With PBEsol, we obtain for Bi_3 on ML 1T-SnS₂ (unreacted adsorbed state) (remark: the same calculation in r2SCAN+rVV10 missed its lab check) a flat-lying to heaped or upright conversion energy of 0.96 eV. Calculations on interstitial Pt in ZrC in Fm-3m, #225 with r2SCAN (remark: not checked against measurements; it pushes an atom of C off its site) yield a dissolution energy of Pt, referenced to bulk Pt of 5.82 eV. Calculations on the reaction CHC* → C2* + H* on Ru(10-15) precovered with 8.9 O per nm² (1.35 nm² cell) with rev-vdW-DF2 (remark: this method missed its lab check on clean surfaces' barriers; the layer rearranges into a higher form than its reference, and a lower one may exist; the search may have missed a lower arrangement of the layer) yield a barrier height from the adsorbed reactant to the transition state of 0.88 eV, a reverse reaction barrier with respect to separately adsorbed products of 0.18 eV and a coverage-induced shift of the transition-state energy from its clean-surface value, both relative to the gas phase of 1.22 eV. Calculations on the reaction Mo(N(CH3)2)4* + H* → Mo(N(CH3)2)3* + HN(CH3)2* on Si-terminated tetragonal MoSi2(112) precovered with 4.8 H per nm² (1.65 nm² cell) with rev-vdW-DF2 (remark: the barrier may be too low, as DFT didn't follow the whole path; DFT didn't follow the whole path) yield a stretched Mo-N bond length in the TS geometry (bond breaking) of 2.20 angstrom, a length of the forming N-H bond in the transition state of 1.49 angstrom, a magnitude of the TS imaginary frequency with the slab atoms held fixed of 1241 cm-1, a net adsorbate charge at the transition state from Bader analysis of -0.71 e and a zero-point energy contribution to the forward activation barrier of -0.04 eV. Calculations on a Zn atom (bonded to 4 O; 3.61 Å from the defect) at interstitial H (charge -1; as H on metal; nearest metals Zn at 1.7 Å, Zn at 1.8 Å, Zn at 2.3 Å, Zn at 2.4 Å and Zn at 2.7 Å) in gallium zinc oxide (amorphous, 1 Ga per 1 Zn) with r2SCAN (remark: not checked against measurements; a learned potential made the glass; usually not the lowest form at this charge; includes a lasting rearrangement of the glass; without the cell's charged background, about 0.2 eV higher per unit of positive charge; with the core hole its sign may differ) yield a Zn 1s binding energy shift without final-state effects, relative to the Zn average in the defect-free film of -0.01 eV and a Zn 1s binding energy shift in the initial-state approximation, relative to the same atom without the defect of -0.06 eV. With r2SCAN molecular dynamics, we obtain for the recoil ejection of MoO4 from the surface of monolayer of MoS2, then modified (S replaced by 2 O: 11.5 per nm²) (kick along the outward normal to the group MoO4 as a whole with ligands that it shared with its neighbours, which has 2 Mo-O and 3 O-Mo bonds to the surface and whose Mo lies 1.85 Å below the highest atom, 1.40 nm² cell at 0 K, one trajectory after a recoil of 24.06 eV, the departing fragment being the kicked atoms with any ligands that hung on them, less any that have broken away) a normal kinetic energy of the departing fragment at 190.41 fs of 3.32 eV and a normal kinetic energy of the departing fragment at 215.84 fs of 2.68 eV. With harmonic transition-state theory on r2SCAN+rVV10//rev-vdW-DF2, we obtain for the Rh(acac)3* → Rh(acac)2* + acac* step on rhodium (111) bearing 3.8 adsorbed CO per nm² (1.57 nm² cell, acac: acetylacetonate) (remark: the same calculation in rev-vdW-DF2 missed its lab check on clean surfaces' barriers; the energy of spin polarization is rev-vdW-DF2's; DFT didn't follow the whole path; the slab's lower magnetic state isn't used; may be too fast, as any rise to the separated fragments isn't counted) a lg(k_fwd/s⁻¹) at 200 °C of -0.6, a lg(k_fwd/s⁻¹) at 300 °C of 1.9 and a lg(k_fwd/s⁻¹) at 400 °C of 3.6. With r2SCAN, we obtain for TiB₂ in P6/mmm, #191 (AlB₂-type, (10-10)[-12-10] shear, other stress components relaxed) a ΔV/V0 at shear strain γ = 1.4% of 0.0 %, a ΔV/V0 at shear strain γ = 3.5% of 0.1 %, a ΔV/V0 at shear strain γ = 7% of 0.3 %, a ΔV/V0 at shear strain γ = 10.5% of 0.7 %, a ΔV/V0 at shear strain γ = 14% of 1.4 % and a ΔV/V0 at shear strain γ = 17.5% of 2.2 %. With optB88-vdW//rev-vdW-DF2, we obtain for Al(CH₃)₃(ads) on (CH₃)₃CN-precovered Mo(110) with a (CH₃)₃CN areal density of 2.9 × 10^14 cm⁻² (in-plane cell area 1.75 nm²) (remark: the same calculation in rev-vdW-DF2 missed its lab check on clean surfaces; an adsorbed state may be short-lived) an E_ads (negative if bound) of -0.63 eV. With PBEsol on r2SCAN geometries, we obtain for Sc on Zr's site at the coherent twin boundary through the cations on (111) in ZrN in Fm-3m, #225 (remark: not checked against measurements) an E_seg at the site nearest the fault plane, negative for binding of 0.376 eV and a ΔE_seg (most favorable site near the fault, negative = segregation favored) of -0.036 eV. Calculations on the elementary step *Al(N(CH₃)₂)(acac) → *Al(N(CH₃)₂) + *acac on the Al/Ru termination of RuAl(110) (acac: acetylacetonate) with harmonic transition-state theory on optB88-vdW//rev-vdW-DF2 (remark: the same calculation in rev-vdW-DF2 missed its lab check on barriers; DFT didn't follow the whole path) yield a lg(k_fwd/s⁻¹) at 200 °C of 0.7, a lg(k_fwd/s⁻¹) at 300 °C of 2.8, a lg(k_fwd/s⁻¹) at 400 °C of 4.3 and a log₁₀(k_−1/s⁻¹), reverse step, per site with θ = 1 for each reacting adsorbate, T = 300 °C of 10.0. With HSE06 + one-dimensional multiphonon theory, we obtain for Re at the Al position in α-Al₂O₃ (net magnetization 2 μB (q = +2), 3 μB (q = +1)) (remark: depends on where the coupling is taken; such values missed their lab check badly, and real capture can be far faster) a direct multiphonon-emission cross section for valence-band hole capture at 300 K, q = +1 of 2.1e-20 cm², a direct multiphonon-emission cross section for valence-band hole capture at 150 K, q = +1 of 2.4e-21 cm², a direct multiphonon-emission cross section for valence-band hole capture at 450 K, q = +1 of 6.9e-20 cm², a Cp (300 K, direct multiphonon capture, defect charge q = +1 before capture) of 1.7e-13 cm³/s and an apparent activation energy Eσ for hole capture at charge +1, from the cross-section near 300 K of 0.08 eV.